Computed values

Calculations on HgZn3S4 in Pm (+1% biaxial strain in the (010) plane) with Stillinger-Weber (force field) yield a lowest optical phonon at the zone centre (negative if imaginary) of 70.20 cm⁻¹.